1. amorphous Ga2O3, Ga atom (bonded to 4 O at 1.82 to 1.89 Å), defect-free, quenched sample 7: DFT (r2SCAN) (remark: such values missed their lab check; a learned potential made the glass) quadrupole coupling C_Q of ⁷¹Ga -11.0 MHz, field-gradient asymmetry η 0.85
2. Ga-Zn-O in the amorphous phase (Ga:Zn at. ratio 1:2), Ga atom (bonded to 4 O; 3.38 Å from the defect) at an O vacancy holding two H (charge 0; as two H on metals; the missing O was bonded to 2 Ga and 1 Zn; nearest metals Zn at 1.7 Å, Ga at 2.3 Å, Ga at 2.3 Å, Zn at 3.4 Å and Ga at 3.4 Å): HSE06 on r2SCAN geometries (remark: such values missed their lab check; a learned potential made the glass) quadrupole coupling C_Q of ⁷¹Ga 16.6 MHz
3. Ga-Zn-O in the amorphous phase (Ga:Zn at. ratio 1:1), Ga atom (bonded to 4 O; 2.22 Å from the defect) at an O vacancy (charge +2; the missing O was bonded to 3 Ga; nearest metals Ga at 1.8 Å, Ga at 2.2 Å, Ga at 2.5 Å, Zn at 2.9 Å and Zn at 3.8 Å): HSE06 on r2SCAN geometries (remark: such values missed their lab check; a learned potential made the glass; includes a lasting rearrangement of the glass) quadrupole coupling C_Q of ⁷¹Ga 32.0 MHz
4. Ga-Zn-O in the amorphous phase (Ga:Zn at. ratio 1:5), Ga atom (neighbours O at 1.82, 1.84 and 1.85 Å; H at 1.64 Å; nearest metal Zn at 2.89 Å; 1.64 Å from the defect) at an O vacancy holding one H (charge +1; as H on metal; the missing O was bonded to 1 Ga and 3 Zn; nearest metals Ga at 1.7 Å, Zn at 2.0 Å, Zn at 2.3 Å, Zn at 2.4 Å and Zn at 3.4 Å): DFT (r2SCAN) (remark: such values missed their lab check; a learned potential made the glass) quadrupole coupling C_Q of ⁷¹Ga 8.9 MHz, field-gradient asymmetry η 0.61
5. In-Ga-O in the amorphous phase (In:Ga at. ratio 1:2), Ga atom (bonded to 4 O; 3.43 Å from the defect) at an O vacancy (charge 0; the missing O was bonded to 3 Ga; nearest metals Ga at 1.6 Å, Ga at 2.0 Å, Ga at 2.1 Å, In at 3.3 Å and Ga at 3.4 Å): LAK on r2SCAN geometries (remark: such values missed their lab check; a learned potential made the glass; includes a lasting rearrangement of the glass) quadrupole coupling C_Q of ⁷¹Ga 19.8 MHz
6. amorphous indium gallium zinc oxide with an atomic ratio of In:Ga:Zn = 2:3:1, Ga atom (bonded to 5 O; 3.92 Å from the defect) at an O vacancy (charge 0; the missing O was bonded to 2 Ga and 1 Zn; nearest metals Ga at 1.6 Å, Ga at 1.7 Å, Zn at 2.7 Å, Ga at 3.4 Å and Zn at 3.5 Å): DFT (r2SCAN) (remark: such values missed their lab check; a learned potential made the glass) quadrupole coupling C_Q of ⁷¹Ga -9.3 MHz, field-gradient asymmetry η 0.44
7. amorphous indium gallium zinc oxide with an atomic ratio of In:Ga:Zn = 2:1:2, Ga atom (bonded to 4 O; 3.75 Å from the defect) at an O vacancy holding one H (charge -1; as H on metal; the missing O was bonded to 1 In, 1 Ga and 1 Zn; nearest metals Ga at 1.5 Å, Zn at 1.9 Å, In at 2.0 Å, Zn at 3.4 Å and Zn at 3.7 Å): LAK on r2SCAN geometries (remark: such values missed their lab check; a learned potential made the glass; it may ionize in a larger cell; metals trap two of the electrons, and in HSE06 such forms are almost never as stable as charge +1) quadrupole coupling C_Q of ⁷¹Ga -20.0 MHz
8. amorphous indium gallium zinc oxide with an atomic ratio of In:Ga:Zn = 1:3:6, Ga atom (bonded to 5 O at 1.85 to 2.02 Å), sample 5, generated by quenching, no defect introduced: DFT (r2SCAN) (remark: such values missed their lab check; a learned potential made the glass) quadrupole coupling C_Q of ⁷¹Ga -16.5 MHz, field-gradient asymmetry η 0.30
9. In-Ga-O in the amorphous phase (In:Ga at. ratio 1:5), Ga atom (bonded to 5 O at 1.86 to 2.02 Å) (the 3rd highest in coupling of 3 such), sample 7, generated by quenching, no defect introduced: DFT (r2SCAN) (remark: such values missed their lab check; a learned potential made the glass) quadrupole coupling C_Q of ⁷¹Ga -15.6 MHz, field-gradient asymmetry η 0.54
10. In-Ga-O in the amorphous phase (In:Ga at. ratio 2:1), Ga atom (bonded to 4 O; 3.67 Å from the defect) at interstitial H (charge -1; as H on metal; nearest metals In at 1.7 Å, Ga at 2.6 Å, In at 2.8 Å, In at 3.0 Å and In at 3.4 Å): DFT (r2SCAN) (remark: such values missed their lab check; a learned potential made the glass; usually not the lowest form at this charge; includes a lasting rearrangement of the glass) quadrupole coupling C_Q of ⁷¹Ga 25.8 MHz, field-gradient asymmetry η 0.18
11. amorphous indium gallium zinc oxide with an atomic ratio of In:Ga:Zn = 1:4:1, Ga atom (bonded to 4 O at 1.81 to 1.92 Å) (the higher in coupling of 2 such), sample 7, generated by quenching, no defect introduced: HSE06 on r2SCAN geometries (remark: such values missed their lab check; a learned potential made the glass) quadrupole coupling C_Q of ⁷¹Ga 16.2 MHz
12. amorphous indium gallium zinc oxide with an atomic ratio of In:Ga:Zn = 1:2:1, Ga atom (bonded to 4 O; 3.55 Å from the defect) at interstitial H (charge -1; as H on metal; nearest metals Zn at 1.6 Å, Ga at 1.8 Å, Ga at 2.6 Å, Ga at 3.2 Å and In at 3.2 Å): HSE06 on r2SCAN geometries (remark: such values missed their lab check; a learned potential made the glass; usually not the lowest form at this charge; includes a lasting rearrangement of the glass; the sign means little, as η is near 1) quadrupole coupling C_Q of ⁷¹Ga -11.2 MHz
13. Ga-Zn-O in the amorphous phase (Ga:Zn at. ratio 2:1), Ga atom (bonded to 4 O; 3.11 Å from the defect) at an O vacancy holding one H (charge -1; as H on metal; the missing O was bonded to 2 Ga and 1 Zn; nearest metals Ga at 1.6 Å, Zn at 1.8 Å, Ga at 3.1 Å, Zn at 3.4 Å and Ga at 3.5 Å): LAK on r2SCAN geometries (remark: such values missed their lab check; a learned potential made the glass; metals trap two of the electrons) quadrupole coupling C_Q of ⁷¹Ga 17.9 MHz
14. amorphous In-Ga-Zn oxide (In:Ga:Zn = 1:1:4), Ga atom (bonded to 4 O; 3.15 Å from the defect) at interstitial H (charge -1; as H on metal; nearest metals Zn at 1.6 Å, Zn at 1.8 Å, Zn at 2.7 Å, Zn at 3.0 Å and Ga at 3.1 Å): HSE06 on r2SCAN geometries (remark: such values missed their lab check; a learned potential made the glass; usually not the lowest form at this charge) quadrupole coupling C_Q of ⁷¹Ga -11.1 MHz
15. amorphous Ga-Zn oxide (Ga:Zn = 5:1), Ga atom (with a share of the trapped electrons; neighbours O at 1.85, 1.89 and 1.92 Å; nearest metal Ga at 2.49 Å; 1.52 Å from the defect) at an O vacancy (charge 0; the missing O was bonded to 3 Ga; nearest metals Ga at 1.5 Å, Ga at 1.5 Å, Ga at 2.0 Å, Ga at 3.2 Å and Zn at 3.3 Å): HSE06 on r2SCAN geometries (remark: such values missed their lab check; a learned potential made the glass; the sign means little, as η is near 1) quadrupole coupling C_Q of ⁷¹Ga -17.8 MHz, field-gradient asymmetry η 0.98
16. amorphous indium gallium zinc oxide with an atomic ratio of In:Ga:Zn = 3:1:2, Ga atom (bonded to 4 O; 3.42 Å from the defect) at interstitial H (charge +1; as a hydroxyl; nearest metals Zn at 2.4 Å, Zn at 2.5 Å, Zn at 2.7 Å, Zn at 2.8 Å and Ga at 3.1 Å): DFT (r2SCAN) (remark: such values missed their lab check; a learned potential made the glass) quadrupole coupling C_Q of ⁷¹Ga 8.3 MHz, field-gradient asymmetry η 0.53
17. amorphous indium gallium zinc oxide with an atomic ratio of In:Ga:Zn = 1:1:2, Ga atom (bonded to 4 O; 3.69 Å from the defect) at an O vacancy holding two H (charge +2; as one H on metal and a hydroxyl; the missing O was bonded to 1 In, 1 Ga and 2 Zn; nearest metals Zn at 2.0 Å, Zn at 2.0 Å, In at 2.2 Å, Ga at 2.4 Å and Zn at 3.4 Å): LAK on r2SCAN geometries (remark: such values missed their lab check; a learned potential made the glass) quadrupole coupling C_Q of ⁷¹Ga 11.7 MHz
18. amorphous indium gallium zinc oxide with an atomic ratio of In:Ga:Zn = 3:2:1, Ga atom (bonded to 4 O; 3.39 Å from the defect) at an O vacancy holding one H (charge +1; as H on metal; the missing O was bonded to 1 Ga and 3 Zn; nearest metals Ga at 1.8 Å, Zn at 2.1 Å, Zn at 2.4 Å, Zn at 2.5 Å and In at 3.2 Å): HSE06 on r2SCAN geometries (remark: such values missed their lab check; a learned potential made the glass) quadrupole coupling C_Q of ⁷¹Ga 22.8 MHz
19. InGaZnO4 (amorphous), Ga atom (bonded to 4 O; 3.90 Å from the defect) at an O vacancy holding one H (charge -1; as H on metal; the missing O was bonded to 2 Ga and 1 Zn; nearest metals Ga at 1.5 Å, Ga at 1.5 Å, Zn at 2.0 Å, Zn at 3.8 Å and In at 3.8 Å): DFT (r2SCAN) (remark: such values missed their lab check; a learned potential made the glass; metals trap two of the electrons, and in HSE06 such forms are almost never as stable as charge +1) quadrupole coupling C_Q of ⁷¹Ga -8.3 MHz, field-gradient asymmetry η 0.41
20. In-Ga-O in the amorphous phase (In:Ga at. ratio 3:1), Ga atom (bonded to 4 O at 1.81 to 1.89 Å), sample 8, generated by quenching, no defect introduced: DFT (r2SCAN) (remark: such values missed their lab check; a learned potential made the glass) quadrupole coupling C_Q of ⁷¹Ga -17.7 MHz, field-gradient asymmetry η 0.50
21. amorphous In-Ga-Zn oxide (In:Ga:Zn = 10:1:1), Ga atom (bonded to 6 O; to 5 O without the defect; 2.84 Å from the defect) at interstitial H (charge -1; as a hydroxyl; nearest metals In at 2.5 Å, In at 2.7 Å, In at 2.8 Å, Ga at 2.8 Å and Ga at 2.9 Å): LAK on r2SCAN geometries (remark: such values missed their lab check; a learned potential made the glass; it may ionize in a larger cell; metals trap two of the electrons, and in HSE06 such forms are almost never as stable as charge +1) quadrupole coupling C_Q of ⁷¹Ga 19.4 MHz
22. In-Ga-O in the amorphous phase (In:Ga at. ratio 1:1), Ga atom (bonded to 5 O; 3.36 Å from the defect) at interstitial H (charge -1; as H on metal; nearest metals Ga at 1.8 Å, In at 2.1 Å, In at 2.3 Å, In at 3.0 Å and Ga at 3.3 Å): LAK on r2SCAN geometries (remark: such values missed their lab check; a learned potential made the glass; usually not the lowest form at this charge) quadrupole coupling C_Q of ⁷¹Ga -14.9 MHz